According to r²SCAN+rVV10, the reaction Cl* + H* → HCl(g) (recombinative desorption) at the two atoms of one dimer (Si-Cl and Si-H) on otherwise clean Si(001)-2×1 with one As atom substituted at the nearest equivalent top-layer site that is not bonded to the site (slab model with a 2.36 nm² lateral cell) has a change in zero-point energy on reaction to the separated products of -0.08 eV. According to scalar-relativistic r²SCAN, an isolated pair of neutral Be and Mn atoms (lowest electronic state found, the interaction energy over the bare nuclei's repulsion) (remark: not checked against measurements) has an interatomic screening function at 0.35 Å separation of 0.150, an interatomic screening function at 0.4 Å separation of 0.122, an interatomic screening function at 0.45 Å separation of 0.101, an interatomic screening function at 0.5 Å separation of 0.0841, an interatomic screening function at 0.6 Å separation of 0.0586 and an interatomic screening function at 0.7 Å separation of 0.0396.